## Cs$_3$H$_2$F (I4/mmm, #139), (100) surface plane, 6.5 Å thick
HSEsol results
calculated E$_g$^dir: 2.646 eV